DFT results

Calculations on Pd_Pt point defect in suspended monolayer 1T-PtS2 with rev-vdW-DF2 (remark: not checked against measurements) yield a formation energy when neutral (from fcc Pd and fcc Pt) of 0.52 eV.
With binary-encounter-Bethe (BEB) theory on Hartree-Fock orbitals with an ωB97M-V threshold, we obtain for gaseous AlH2(NEtMe2) (name: (ethyldimethylamine)dihydridoaluminium) (remark: not checked against measurements) a total electron-impact ionization cross section at 8 eV of 0.957 Å², a total electron-impact ionization cross section at 10 eV of 1.66 Å², a total electron-impact ionization cross section at 12 eV of 2.49 Å², a total electron-impact ionization cross section at 15 eV of 4.01 Å², a total electron-impact ionization cross section at 20 eV of 7.49 Å² and a total electron-impact ionization cross section at 30 eV of 12.6 Å².
Calculations on a C atom (bonded to 3 H and C; one of 3 alike) of intact adsorbed tBuCOOH on bare Ru(0001) (coverage 0.99 per nm²) with RPBE ΔSCF on r2SCAN+rVV10 geometries (remark: not checked against measurements; the hole is probably overscreened in this small cell; a charge-transfer final state, so the main line may lie higher) yield a core-level C 1s binding-energy shift (relative to C bonded to 3 H and C in gaseous tBuCOOH, after adding the adsorbate-free surface's work function) of -0.14 eV.
With r2SCAN on HSE06 geometries, we obtain for B on Si's site next to P on Si's site in β-Si3N4 in P63/m (charge -1, spin 1/2, about C1 symmetry, nucleus: Si with 4 N at 1.72 to 1.74 Å, 3.15 Å from the atom with the most spin) (remark: this charge is never the stable one; the isotropic part lacks core polarization) an isotropic part of the ²⁹Si hyperfine tensor of -93.4 MHz and an anisotropic HF interaction constant b for ²⁹Si (defined by A∥ = a + 2b) of -4.94 MHz.
With scalar-relativistic r2SCAN, we obtain for an isolated neutral Cr–W atom pair (pair energy minus the sum of the isolated-atom energies, lowest state found) (remark: not checked against measurements; lacks spin-orbit coupling, which matters here) an interatomic potential energy U(r) at r = 1.6 Å of 0.892 eV, an interatomic potential energy U(r) at r = 1.8 Å of -1.328 eV and an interatomic potential energy U(r) at r = 2 Å of -1.772 eV.
With HSE06, we obtain for B20 PtAl (structure optimized with r2SCAN) an areal ballistic conductance for transport normal to the (001) plane of 0.195 ×10¹⁵ S/m², an areal ballistic conductance for transport normal to the (110) plane of 0.189 ×10¹⁵ S/m² and an areal ballistic conductance for transport normal to the (111) plane of 0.194 ×10¹⁵ S/m².
Calculations on the reaction O(g) → O(surface) on platinum (111) surface, bare before adsorption, with 30.0 × 10¹⁴ O atoms/cm² adsorbed (0.80 nm² slab cell) with r2SCAN+rVV10 (remark: this method missed its lab check; a rebuilt layer, which a real surface needn't reach; r2SCAN+rVV10's magnetism here may be an artefact) yield a ΔE_r averaged over coverage from 0 to this value of -3.72 eV.
Calculations on the reaction HCHO* → CH2* + O* on Al-terminated Al3Ti(110) with rev-vdW-DF2 (remark: this method missed its lab check) yield a forward barrier E_a,fwd, referenced to the adsorbed reactant of 0.40 eV and an energy of the activated complex relative to the reactant in the gas phase of -1.20 eV.
Calculations on acid hydrolysis of the In–Sb bond in the InSb cluster model In(OH)2(H2O)-SbH2 by aqueous H3O⁺ (3 extra explicit H2O, [etchant] = 1 M, hydrolysis pathway) with ωB97M-V/C-PCM//B3LYP-D4 (remark: this method missed its lab check; the metal has fewer neighbors than in many solids, so may react far more easily than its film; the metal may hold too few waters; ωB97M-V's barriers on metals are below measured ones) yield a Gibbs free energy barrier at 25 °C (largest rise from the reactants or any preceding minimum) of 127.1 kJ mol⁻¹ and a log10 k (Eyring, per bond, k in s⁻¹, 25 °C, 1 M etchant) of -9.5.
With binary-encounter-Bethe (BEB) theory on Hartree-Fock orbitals with an ωB97M-V threshold, we obtain for gaseous AlMe2(Me-amd) (name: (N,N'-dimethylacetamidinato)dimethylaluminium) (remark: not checked against measurements) a total electron-impact ionization cross section at 70 eV of 22.7 Å², a total electron-impact ionization cross section at 100 eV of 22.1 Å², a total electron-impact ionization cross section at 200 eV of 17.5 Å², a total electron-impact ionization cross section at 500 eV of 10.2 Å² and a total electron-impact ionization cross section at 1000 eV of 6.16 Å².
Calculations on the gas-phase reaction TaBr5 + H2S → TaBr4(SH) + HBr with CCSD(T)//PBE0-D3(BJ) (remark: not checked against measurements; the barrier from the reactants' complex may be much higher) yield a Δ‡H (one step, 298 K, from separated reactants) of 25.1 kJ mol⁻¹.
Calculations on a substitutional Ce impurity at the Zr site (Ce_{Zr}) in hafnium zirconate in P21 (ordered alloy) with DD-RSH-CAM (remark: this charge state isn't settled) yield a nearest-neighbour Ce–O distance, charge state +2 of 2.10 Å, a magnitude of the Ce displacement from its lattice site for defect charge +2 of 0.17 Å, a nearest-neighbour Ce–O distance, charge state 0 of 2.11 Å, a magnitude of the Ce displacement from its lattice site for defect charge 0 of 0.09 Å, a nearest-neighbour Ce–O distance, charge state -1 of 2.20 Å and a magnitude of the Ce displacement from its lattice site for defect charge -1 of 0.12 Å.